DFT results

The (001) surface of tetragonal Al₃Fe₂ in I4/mmm, tetragonal was studied in RPBE, where its adsorption energy of atomic hydrogen at the GGA-RPBE level equals -0.03 eV.

monoclinic Bi₂Au₂Ba in P2₁/m, monoclinic was studied in HSE06 with spin-orbit coupling, where its HSE06 band gap reduction due to spin-orbit coupling equals 0.00 eV.

Within r2SCAN, the (010) surface of orthorhombic Ga₅P₃Te₃ in Pmm2, orthorhombic (remark: on the GaTe side of (010), nearest to Ga) is found to have a r2SCAN E_act for H₂_ads dissociation of 0.39 eV, an activation barrier E_a for dissociative adsorption of H₂(g) calculated with the r2SCAN functional of 0.332 eV and a H₂ dissociation TS energy (r2SCAN) of 0.33 eV.

Fᵢ in tetragonal AlMg₂AgTe₄ in I4̄2m, tetragonal was studied in the study of a defect (r2SCAN+rVV10, against HSE06's band edges), where its formation energy of the defect with the Fermi level at mid-gap, under growth conditions that favour it equals 0.88 eV and its ΔE_f of the interstitial (E_F at mid-gap, μ of the pure element) equals -3.94 eV.